With r²SCAN+rVV10, we obtain for KSc3Te5 [C2/m, no. 12] an E_form of -1.5 eV atom⁻¹.